First-principles data

We ran DFT (PBEsol) on LaFe2Sn2 (I4/mmm, #139) and found that its density of states within about 0.4 eV of the Fermi level is 1.017 states/eV per atom, its spin polarisation near the Fermi level is -43.73 % and its largest spin moment on one atom is 2.508 μB.
When TaNi2 (I4/mmm, #139) is calculated with vdW-DF3-opt2, the density of states within about 0.4 eV of the Fermi level is 0.496 states/eV per atom.
When Ba2SnPbO6 (P4/mmm, #123) (periodic 2/2 multilayer) is calculated with r2SCAN meta-GGA, the density of states within about 0.4 eV of the Fermi level is 0.238 states/eV per atom.
We ran DFT-LDA on PtPdNiGa (Pmmm, #47) and found that its density of states within about 0.4 eV of the Fermi level is 0.947 states/eV per atom, its spin polarisation near the Fermi level is -12.67 % and its largest spin moment on one atom is 0.246 μB.